[r²SCAN+rVV10] YCrO3 (001) (Pnma) deposited on SrTiO3 (110) (Pm-3m): work of separation = 3.30 J/m², shortest distance across = 1.90 Å, interface dipole = -0.166 eV
[r²SCAN+rVV10] Ho (0001) (P6_3/mmc) deposited on TiSi2 (010) (Fddd), coincidence cell 4: work of separation = 3.07 J/m², shortest distance across = 2.72 Å, contact potential = -0.977 eV